{"formula": "Ag3Rh3Ir6Al4", "sg": "Cm", "case": "on the lattice of Ag3Rh3Co6Al4", "xc": "DFT-LDA", "D(E) averaged from about 0.4 eV below to about 0.4 eV above EF [states/eV per atom]": 0.769}